Formula  Space group  Case  Functional  Density of states within about 0.4 eV of the Fermi level [states/eV per atom]
Sc2NbVSi4  No. 6  m/n superlattice, m = 1, n = 1  revPBE  0.454